Computed values

1. ordered MgAl₁.₅In₁.₅ in C222, No. 21: r2SCAN mean nearest-neighbour (NN) distance of aluminum for a coordination number of 12 3.077 Å
2. AlZrB₄ in Pmmm, No. 47, superlattice period 1 + 1: r2SCAN mean nearest-neighbour (NN) distance of aluminum for a coordination number of 12 2.454 Å